First-principles data

We ran r2SCAN+rVV10 on orthorhombic Sr2CdP2 (Cmc21) and found that its elastic shear modulus is 31 GPa and its Young's modulus (Y) is 77 GPa.